Computed values

At the ωB97M-V/C-PCM//B3LYP-D4 level, the aqueous cleavage of the Ge-H bond of GeH(GeH3)2-H (a cluster model of germanium) by water (3 further explicit waters, in pure water, direct path with no adduct) (remark: this method missed its lab check; ωB97M-V's barriers for Ge and SiGe are far above those from measured etch rates) shows a Gibbs energy barrier at 25 °C (largest rise from the reactants or any minimum reached first) of 199.9 kJ/mol and a log10 of the Eyring rate per bond in s⁻¹ (25 °C, in pure water) of -22.2.
According to LAK ΔSCF on r²SCAN geometries, an O atom (neighbours Ga at 1.92 Å (which has 4 O), Ga at 1.94 Å (4 O), Zn at 2.00 Å (3 O), Zn at 2.34 Å (4 O); 2.68 Å from the defect) at an O vacancy (charge 0; the missing O was bonded to 2 In and 2 Zn; nearest metals In at 1.7 Å, Zn at 1.9 Å, In at 2.1 Å, Zn at 2.1 Å and Ga at 3.4 Å) in reduced-density amorphous InGaZnO4 (ρ = 5.24 g cm⁻³) (remark: not checked against measurements; a learned potential made the glass) has a core-level O 1s binding-energy shift (relative to its element's mean in the defect-free film) of 0.43 eV.
At the transition-state theory on HSE06-D3(BJ)//r²SCAN+rVV10 level, the reaction O-HfCl3* + H2O2 → O-HfCl2(OOH)* + HCl (co-reactant's ligand exchange; following O-H* + HfCl4 → O-HfCl3* + HCl; the grafted Hf is bonded to one O and one OH of the surface) on α-cristobalite SiO2(101) terminated by 4.9 non-geminal single silanol groups per nm² (surface cell area 1.63 nm²) (remark: r2SCAN+rVV10 missed its lab check on barriers; the products lie above the transition state) shows a log10 of the rate of crossing the barrier in s⁻¹ (from the gas at 1 Torr, per free site, 100 °C) of 0.7, a log10 of the rate of crossing the barrier in s⁻¹ (from the gas at 1 Torr, per free site, 200 °C) of 0.6, a log10 of the rate of crossing the barrier in s⁻¹ (from the gas at 1 Torr, per free site, 300 °C) of 0.5, a log10 of the rate of crossing the barrier in s⁻¹ (from the gas at 1 Torr, per free site, 400 °C) of 0.4, a log10 of the rate constant of crossing the barrier in s⁻¹ (from the adsorbed state, 100 °C) of 1.6 and a log10 of the rate constant of crossing the barrier in s⁻¹ (from the adsorbed state, 200 °C) of 3.7.
At the ωB97M-V/SMD//B3LYP-D4 level, the aqueous cleavage of the Ge-O bond of GeF3-OSiH3 (a cluster model of SiGe's oxide) by water (3 further explicit waters, in pure water, associative path) (remark: this method missed its lab check) shows an electronic energy of the reactant complex relative to the separated reactants of -20.5 kJ/mol, an electronic energy of the first intermediate relative to the separated reactants (adduct) of -81.8 kJ/mol, an electronic energy of the second transition state relative to the separated reactants (Ge-O forms) of -72.4 kJ/mol, an electronic energy of the second intermediate relative to the separated reactants (adduct) of -114.2 kJ/mol, an electronic energy of the third transition state relative to the separated reactants (2 H transfers) of -77.2 kJ/mol and an electronic energy of the third intermediate relative to the separated reactants (adduct) of -94.8 kJ/mol.
At the ωB97X-D3(BJ) level, gaseous Zn(Me-amd)2⁺ (doublet, cation of: bis(N,N'-dimethylacetamidinato)zinc) shows a shortest Zn-N distance (center to ligand) of 1.980 Å, a longest Zn-N distance (center to ligand) of 2.130 Å, a smallest N-Zn-N angle of 61 degrees and a largest N-Zn-N angle of 136 degrees.
At the DFT-HSE06 level, a substitutional Ba dopant in diamond (C) (remark: not converged with the cell's size) shows a zero phonon line (electron capture at charge +1) of 3.59 eV, a relaxation energy (electron capture at charge +1) of 0.30 eV, a mean phonon energy (electron capture at charge +1) of 78 meV, a lower bound on the Huang Rhys factor (electron capture at charge +1) of 3.8, a classical barrier to nonradiative capture (electron capture at charge +1) of 8.96 eV and an emission peak if radiative (electron capture at charge +1) of 3.29 eV.
According to PBEsol + Boltzmann transport with a constant mean free path, La2PI2 (P-3m1, No. 164) (DFT-r2SCAN optimised crystal structure) (remark: the same calculation in r2SCAN missed its lab check; without dispersion, so weakly bound layers or chains may lie too far apart; so anisotropic that a polycrystal's value can lie far from the mean; numerically unsure, as it hardly conducts in one direction) has an apparent carrier density from the size of the mean Hall coefficient at 295 K of 0.942 ×10²² cm⁻³.
According to r²SCAN+rVV10, a free-standing (001) film of 3 cation layers cut from polar orthorhombic (Pca21) HfO2 (polar axis c, with 1 × (OH⁻ added on the positive face and H⁺ added on the negative face) per 26 Å² cell) (remark: not checked against measurements) has a mean bond length of O bound to 2 cations (at the polarization's negative face) of 2.00 Å, a mean Bader charge of O bound to 2 cations (at the polarization's negative face) of -1.25 e, a mean bond length of O bound to 3 cations (at the polarization's negative face) of 2.15 Å, a mean Bader charge of O bound to 3 cations (at the polarization's negative face) of -1.34 e, a mean bond length of O bound to 4 cations (at the polarization's negative face) of 2.14 Å and a mean Bader charge of O bound to 4 cations (at the polarization's negative face) of -1.32 e.
According to rev-vdW-DF2, NH2 adsorbed on Si-terminated TiSi(210) (axes b < c < a) has a net Bader charge on the adsorbate of -0.72 e, a work function change on adsorption (one adsorbate per 0.97 nm²) of -0.54 eV and a highest harmonic wavenumber of the adsorbate of 3427 cm-1.
According to DFT-r2SCAN, an In atom (neighbours O at 2.07, 2.14, 2.20 and 2.21 Å; H at 1.81 Å; nearest metal Zn at 2.94 Å; 1.81 Å from the defect) at interstitial H (charge -1; as H on metal; nearest metals In at 1.8 Å, Zn at 2.3 Å, Zn at 2.6 Å, Zn at 2.7 Å and In at 3.2 Å) in amorphous indium zinc oxide with an atomic In:Zn ratio of 1:1 (remark: such values missed their lab check, which had only other elements; a learned potential made the glass; usually not the lowest form at this charge) has a quadrupole coupling C_Q of ¹¹⁵In of 416 MHz and a field-gradient asymmetry η of 0.28.
At the LC-ωPBE-D3(BJ)/SMD//B3LYP-D4 level, the cleavage of the Si–O bond by HF in water for the Si(OSiH3)(OH)2-OH cluster model of SiO2 (3 additional explicit water molecules, 1 M etchant, associative pathway, not the lowest path found) (remark: this method missed its lab check) shows a Gibbs energy barrier at 25 °C (largest rise from the reactants or any minimum reached first) of 66.7 kJ/mol.
At the DFT-r2SCAN level, the L12 Al3Sc(111) / about 5 Å of melt-quenched TiN / L12 Al3Sc(111) junction (most stable of 3 small sampled cells, bottom-to-top order, close-packed rows aligned, the two electrodes aligned) (remark: this method missed its lab check; a learned potential made the glass; the film has reacted with the leads) shows a rigid work of separation (at the weakest rigid cut) of 2.55 J/m², a relaxed work of separation (at the weakest rigid cut) of 2.39 J/m², a rigid work of separation (between the lower Al3Sc and the TiN) of 3.94 J/m² and a rigid work of separation (between the TiN and the upper Al3Sc) of 6.17 J/m².
At the HSE06 (partly with r²SCAN force constants) + T-matrix and Boltzmann transport level, V_Ga in GaP (defect charge -3, concentration 1e20 cm⁻³, carrier-phonon scattering not included) (remark: the same calculation in r2SCAN missed its lab check on dopants that give free carriers; the defect's scattering is probably a little low; the change in the bonds probably reaches beyond the atoms calculated; from a small supercell, whose images affect the defect strongly; a lower structure may have been missed; this charge state may not be the stable one) shows a reduction of the lattice thermal conductivity at 300 K of 71 % and an added thermal resistivity at 300 K of 22 m K/kW.
At the r²SCAN+rVV10 level, a C atom (bonded to 3 H and C; one of 6 alike) of gaseous tris(acetylacetonato)indium (In(acac)3) (molecule in vacuo) shows a bond length C-H of 1.09 Å and a bond length C-C of 1.50 Å.
At the r²SCAN+rVV10 level, the reaction N-H* + HfCl4 → N-HfCl3* + HCl at a full inhibitor layer of trichloro(propyl)silane (bound by Si(nPr)Cl3 + H* → SiC3H7Cl2* + HCl; 2.6 per nm²) on a-Si3N4 with 4.3 NH2/nm² and 4.3 NH/nm² (1.16 nm² surface unit cell) (remark: not checked against measurements; an unconfirmed saddle; its edge-sharing tetrahedra may be unusually reactive; one patch of a glass that a learned potential made; the slab has a lower form) shows a transition-state energy (relative to the separated reactants) of 1.39 eV, an activation barrier (from the adsorbed state) of 2.05 eV and a shift of the transition-state energy by the inhibitor (inhibited less uninhibited surface, each at its best site) of 2.68 eV.
At the B3LYP-D4/C-PCM level, the first transition state in the aqueous cleavage of the Si-O bond of Si(OSiH3)2(CH3)-OSiH3 (a cluster model of a low-k organosilicate) by H3PO4 (3 further explicit waters, etchant at 1 mol/L, associative path; at this point: Si-O forms) shows a Si-O distance (bond to the leaving group) of 1.719 Å, a magnitude of the imaginary frequency of 48 cm-1, a Si-O distance (forming bond) of 2.087 Å and an angle between the forming bond and the bond to the leaving group of 176 degrees.
According to DFT-r2SCAN, interstitial H in amorphous In-Ga oxide (In:Ga = 1:5) (180-atom sample no. 3) (remark: a learned potential made the glass; not checked against measurements; the RPA puts such levels lower in energy) has a transition level below conduction band (+1/-1, between each charge's most stable site, counting only the hydride at -1) of -1.05 eV and a transition level below conduction band (+1/-1, between each charge's most stable site) of -0.88 eV.
According to DFT-PBEsol, layered hexagonal (held flat) Al0.75Sc0.25N with In on 4.17% of the cation sites (stress-free, one quasi-random Al34Sc12In2N48 cell) (remark: not checked against measurements) has a lattice constant a of 3.418 Å and a lattice constant c of 4.283 Å.
According to ωB97M-V/C-PCM//B3LYP-D4, the aqueous cleavage of the Si-F bond of SiH2(SiH3)-F (a cluster model of silicon after a halogen's etch) by water (helped by HF) (3 further explicit waters, etchant at 1 mol/L, associative path) (remark: this method missed its lab check; the change with temperature is unreliable) has a log10 of the Eyring rate per bond in s⁻¹ (80 °C, 1 mol/L of etchant) of 1.5.
According to harmonic transition-state theory on rev-vdW-DF2, the reaction Mo(PhEt)2* → Mo(cyclo[C(CHCH3)CHCHCHCHCH])(PhEt)* + H* on Mo(110) precovered with 9.1 H per nm² (1.75 nm² cell, PhEt: ethylbenzene) (remark: this method missed its lab check on clean surfaces' barriers; any barrier to entering the layer is left out; may be too fast, as any rise to the separated fragments isn't counted) has a log10 of the reaction probability per collision from the gas (300 °C, if the layer doesn't block it) of 0.0.
At the PBE0-D3(BJ)//ωB97X-D3(BJ) level, the gas-phase dissociative electron attachment e⁻ + MgH(OMe) → Mg(OMe) + H⁻ (remark: not checked against measurements) shows a thermochemical threshold energy at 0 K of 2.20 eV.
According to r²SCAN+rVV10, an N atom (in C9H24N3Zr; bonded to 2 C and Zr) of the adsorbed product of the step O-H* + Zr(NEtMe)4 → O-Zr(NEtMe)3* + HNEtMe on (-111)-oriented monoclinic ZrO2 after surface hydroxylation (4.5 × 10¹⁴ OH/cm² in bridging sites) (adsorbate coverage of 0.75 per nm²) (remark: the product may have lower forms) has a bond length N-C of 1.45 Å, a bond length N-Zr of 2.09 Å and a height above the adsorbate-free surface's top heavy atom of 3.3 Å.
According to rev-vdW-DF2//r²SCAN+rVV10, the etch step *CuF + *F → CuF2(g) (the Cu is an adatom, and takes F from the terrace) on Cu(100) + 1.0 F nm⁻² (terrace) (surface unit cell of 1.01 nm²) (remark: not checked against measurements; its electronic state is in doubt; the open-shell product is less sure) has a reaction energy (to the separated products) of 2.84 eV and a desorption energy of the gaseous product of 3.01 eV.
According to harmonic transition-state theory on optB88-vdW//rev-vdW-DF2, CH3NH* → CH3* + NH* over the Si-terminated (011) facet of IrSi (b < a < c) (remark: the same calculation in rev-vdW-DF2 missed its lab check on barriers) has a log10 of the forward rate constant in s⁻¹ (200 °C) of -15.1, a log10 of the forward rate constant in s⁻¹ (300 °C) of -10.2, a log10 of the forward rate constant in s⁻¹ (400 °C) of -6.7 and a log10 of the backward rate constant in s⁻¹ (300 °C, per site at unit coverages) of -6.7.